AlB2N3 (Cmc2_1) / DFT (PBEsol) / B–neighbour distance averaged over the 4 closest atoms 1.587 Å